Calculated properties

When CoCaB (#129) is calculated with r2SCAN+rVV10, the shear modulus is 45 GPa and the Young's modulus is 109 GPa.
Measurements on MgTa2O6 (P42/mnm) find a static permittivity of 30.3 (ceramic, at microwave frequencies). We ran HSE06 hybrid DFT on MgTa2O6 (magnesium tantalate) (#62) and found that its static permittivity is 53.9.